When K₂TiSiO₅ (Cmc2₁) is calculated with r2SCAN, the formation energy is -2.80 eV/atom.